Calculated properties

## first intermediate in the aqueous cleavage of the Si-H bond of SiH(CH3)2-H (a cluster model of hydrogen-rich SiC or SiCO) by OH⁻, 3 further explicit waters, etchant at 1 mol/L, associative path; at this point: adduct
B3LYP-D4/C-PCM results
Si-H distance (bond to the leaving group): 1.584 Å
Si-O distance (new bond): 2.021 Å
angle between the new bond and the bond to the leaving group: 175 degrees

## transition state of the gas-phase silylation MoHCp(CO)3 + Si2H6 → Mo(SiH3)Cp(CO)3 + SiH4, on the singlet potential energy surface
ωB97X-D3(BJ) results
Si-H distance (forming bond): 1.61 Å
Si-H Mayer bond order (forming bond): 0.49

## second transition state in the aqueous oxidation of the Si-H bond of Si(SiH3)3-H (a cluster model of silicon) by H2O2, 4 further explicit waters, etchant at 1 mol/L, multistep oxidation; at this point: H-O forms, Si-H breaks and O-O breaks
B3LYP-D4/C-PCM results
Si-H distance (bond to the leaving group): 1.548 Å
magnitude of the imaginary frequency: 552 cm-1

## second transition state in the aqueous oxidation of the Si-H bond of Si(SiH3)2(OH)-H (a cluster model of silicon) by H2O2 with HF, 3 further explicit waters, etchant at 1 mol/L, its parts already together, multistep oxidation; at this point: H-O forms, Si-H breaks, O-O breaks and 3 H transfers
B3LYP-D4/C-PCM results
Si-H distance (bond to the leaving group): 1.601 Å
magnitude of the imaginary frequency: 685 cm-1

## vapor-phase conversion of Ir(CH2CHCH2)(CO)2 into IrH(CH2CHCH2)(SiH3)(CO)2 via SiH4 oxidative addition
ωB97X-D3(BJ) results
Si-H distance (broken bond, in the product): 2.53 Å
Si-H Mayer bond order (broken bond, in the product): 0.11
Ir-Si distance (new bond in the product): 2.38 Å
Ir-Si Mayer bond order (new bond in the product): 0.78
Ir-H distance (new bond in the product): 1.62 Å
Ir-H Mayer bond order (new bond in the product): 0.75

## transition state for conversion of SiHI2NH2 and NH3 into SiI2(NH2)2 and H2 by homogeneous vapor-phase protonolysis, on the singlet potential energy surface
ωB97X-D3(BJ) results
Si-H distance (breaking bond): 1.81 Å
Si-H Mayer bond order (breaking bond): 0.49
H-N distance (breaking bond): 1.28 Å
H-N Mayer bond order (breaking bond): 0.40
Si-N distance (forming bond): 1.84 Å
Si-N Mayer bond order (forming bond): 0.85

## the intermediate in the aqueous cleavage of the Si-H bond of Si(GeH3)3-H (a cluster model of SiGe) by water (helped by NH3), 3 further explicit waters, etchant at 1 mol/L, associative path; at this point: adduct
B3LYP-D4/C-PCM results
Si-H distance (bond to the leaving group): 1.492 Å
Si-O distance (new bond): 1.848 Å
angle between the new bond and the bond to the leaving group: 92 degrees

## intermediate in the aqueous cleavage of the Si-H bond of Si(SiH3)3-H (a cluster model of silicon) by F⁻, 4 further explicit waters, etchant at 1 mol/L, associative path; at this point: adduct
B3LYP-D4/C-PCM results
Si-H distance (bond to the leaving group): 1.489 Å
Si-F distance (new bond): 2.015 Å
angle between the new bond and the bond to the leaving group: 84 degrees

## first transition state in the aqueous cleavage of the Si-H bond of SiH2(CH3)-H (a cluster model of hydrogen-rich SiC or SiCO) by F⁻, 3 further explicit waters, etchant at 1 mol/L, associative path; at this point: Si-F forms
B3LYP-D4/C-PCM results
Si-H distance (bond to the leaving group): 1.491 Å
magnitude of the imaginary frequency: 106 cm-1
Si-F distance (forming bond): 2.191 Å
angle between the forming bond and the bond to the leaving group: 79 degrees

## second intermediate in the aqueous cleavage of the Si-H bond of Si(CH3)3-H (a cluster model of hydrogen-rich SiC or SiCO) by OH⁻, 3 further explicit waters, etchant at 1 mol/L, associative path; at this point: with the bond broken and a new group on the center
B3LYP-D4/C-PCM results
Si-H distance (bond to the leaving group): 3.531 Å
Si-O distance (new bond): 1.674 Å
angle between the new bond and the bond to the leaving group: 38 degrees

## transition state of the gas-phase reaction MoO2(acac)2 + SiH(NH2)3 → MoH(O)(OSi(NH2)3)(acac)2, singlet path; second reactant: a molecular model of a hydride on nitride; surface modeled: silicon nitride; acac: acetylacetonate
ωB97X-D3(BJ) results
Si-H distance (breaking bond): 1.56 Å
Si-H Mayer bond order (breaking bond): 0.56
Mo-H distance (forming bond): 1.91 Å
Mo-H Mayer bond order (forming bond): 0.39
Si-O distance (forming bond): 2.15 Å
Si-O Mayer bond order (forming bond): 0.36